Computed values

## Ni10Au2In3Bi (space group Pmmm)
MACE-MPA-0 (machine-learned potential) results
remark: without LO-TO splitting
maximum zone-center phonon frequency (no LO-TO splitting): 226 cm⁻¹

## NiAs-type SbTi
GGA-PBEsol results
remark: without LO-TO splitting
maximum zone-center phonon frequency (no LO-TO splitting): 247 cm⁻¹

## tetragonal Mg3SeTe2 (space group #119)
GGA-PBEsol results
remark: without LO-TO splitting
maximum zone-center phonon frequency (no LO-TO splitting): 294 cm⁻¹

## monoclinic ordered Sn0.5Ge0.1Si0.4 (space group #8)
MACE-MPA-0 (machine-learned potential) results
remark: without LO-TO splitting
maximum zone-center phonon frequency (no LO-TO splitting): 302 cm⁻¹

## hexagonal AsBaCs (space group #189)
r²SCAN results
remark: without LO-TO splitting
maximum zone-center phonon frequency (no LO-TO splitting): 149 cm⁻¹

## hexagonal CoGa5La3 (space group #189)
PET-OMat-S (machine-learned potential) results
remark: without LO-TO splitting
maximum zone-center phonon frequency (no LO-TO splitting): 162 cm⁻¹

## orthorhombic C13H9NSe (space group #19)
MACE-MPA-0+D3(BJ) (machine-learned potential) results
remark: doubtful: it relaxed to a cell whose proportions differ from the given one's by over 8%; without LO-TO splitting
maximum zone-center phonon frequency (no LO-TO splitting): 3171 cm⁻¹

## orthorhombic Co6FeNiPt2 (space group #38)
EAM (force field) results
remark: without LO-TO splitting
maximum zone-center phonon frequency (no LO-TO splitting): 304 cm⁻¹

## monoclinic CrMg3N4 (space group #12)
MACE-MPA-0 (machine-learned potential) results
remark: without LO-TO splitting
maximum zone-center phonon frequency (no LO-TO splitting): 772 cm⁻¹

## tetragonal AuPSr (space group #119)
GGA-PBEsol results
remark: without LO-TO splitting
maximum zone-center phonon frequency (no LO-TO splitting): 309 cm⁻¹

## Au4Ni (space group I4/mmm)
PET-OMat-S (machine-learned potential) results
remark: without LO-TO splitting
maximum zone-center phonon frequency (no LO-TO splitting): 202 cm⁻¹

## Mn2Ga3 (space group P-3m1)
PET-OMat-S (machine-learned potential) results
remark: without LO-TO splitting
maximum zone-center phonon frequency (no LO-TO splitting): 257 cm⁻¹

## tetragonal ordered Hf0.5Ti0.5CoGe2 (space group #99)
MACE-MPA-0 (machine-learned potential) results
remark: without LO-TO splitting
maximum zone-center phonon frequency (no LO-TO splitting): 281 cm⁻¹

## tetragonal AlFeTi (space group #107)
SevenNet-l3i5 (machine-learned potential) results
remark: doubtful: it relaxed to a cell whose proportions differ from the given one's by over 8%; without LO-TO splitting
maximum zone-center phonon frequency (no LO-TO splitting): 411 cm⁻¹

## Sc6SnTe4S (space group C2/m)
PET-MAD-S 1.6 (machine-learned potential) results
remark: without LO-TO splitting
maximum zone-center phonon frequency (no LO-TO splitting): 292 cm⁻¹

## AgCu4CoSn2 (space group Pmm2)
PET-OMat-S (machine-learned potential) results
remark: without LO-TO splitting
maximum zone-center phonon frequency (no LO-TO splitting): 218 cm⁻¹

## Sr3Ta2TiO9 (space group P-3m1)
SevenNet-l3i5 (machine-learned potential) results
remark: without LO-TO splitting
maximum zone-center phonon frequency (no LO-TO splitting): 704 cm⁻¹

## orthorhombic ordered Mg0.2Zn0.8O (space group #71)
MACE-MPA-0+D3(BJ) (machine-learned potential) results
remark: without LO-TO splitting
maximum zone-center phonon frequency (no LO-TO splitting): 532 cm⁻¹

## NiSnPd3Al (space group P-6m2)
PET-OMat-S (machine-learned potential) results
remark: without LO-TO splitting
maximum zone-center phonon frequency (no LO-TO splitting): 248 cm⁻¹

## trigonal HfSe8W2 (space group #164)
PET-OMAD-S+D3(BJ) (machine-learned potential) results
remark: doubtful: it relaxed to a cell whose proportions differ from the given one's by over 8%; without LO-TO splitting
maximum zone-center phonon frequency (no LO-TO splitting): 335 cm⁻¹

## cubic LiRhSiZr (space group #216)
HSEsol results
remark: without LO-TO splitting
maximum zone-center phonon frequency (no LO-TO splitting): 439 cm⁻¹

## orthorhombic LuScSi2 (space group #38)
HSE results
remark: without LO-TO splitting
maximum zone-center phonon frequency (no LO-TO splitting): 385 cm⁻¹

## cubic HfIrLiSi (space group #216)
MACE-MPA-0 (machine-learned potential) results
remark: without LO-TO splitting
maximum zone-center phonon frequency (no LO-TO splitting): 459 cm⁻¹

## hexagonal CGe (space group #194)
r2SCAN+rVV10 results
remark: without LO-TO splitting
maximum zone-center phonon frequency (no LO-TO splitting): 867 cm⁻¹